Within DFT-PBE, Ta2O5 (Pbam) is found to have a ΔE relative to Pmmn of 56.74 meV atom⁻¹.